Within r2SCAN + transition-state theory, oxygen vacancy, low-density amorphous InGaZnO4, 5.53 g/cc (168-atom sample no. 4) (remark: a learned potential made the glass; not checked against measurements; corrected for the glass's own relaxation) is found to have a log10 of the defect's diffusivity in cm²/s (charge +2, at 100 °C) of -18.1, a log10 of the defect's diffusivity in cm²/s (charge +2, at 200 °C) of -14.4, a log10 of the defect's diffusivity in cm²/s (charge +2, at 300 °C) of -12.0 and a log10 of the defect's diffusivity in cm²/s (charge +2, at 400 °C) of -10.3.